{"formula": "CaCu5-type GdCo5", "xc": "PBE", "density of states within about 0.2 eV of the Fermi energy [states/eV per atom]": 1.667, "spin polarisation near the Fermi level [%]": -78.50, "largest on-site spin moment [μB]": 6.634}
{"formula": "ordered Ga0.5Al0.5Sb", "sg": "R3m, #160", "case": "-4.5% uniaxial strain along [11-20], other dimensions held", "xc": "PBE0@PBE", "calculated direct band gap [eV]": 1.635}
{"formula": "BiSb", "sg": "R3m", "xc": "LDA", "V/N [Å^3/atom]": 31.3}
{"formula": "Ga2AsSb", "sg": "P3m1", "xc": "PET-MAD-S 1.6 (machine-learned potential)", "remark": "without LO-TO splitting", "highest phonon wavenumber at q = 0 (without LO–TO splitting) [cm-1]": 253}